Simulation summary

Task: estimate the RPBE+D3 result for the (111) surface of Al [Fm-3m] (6.9 Å film).
Answer: surface energy 1.04 J/m^2
As measured, Al (Fm-3m) has a mean surface energy of 1.08 J/m² (at the melting point).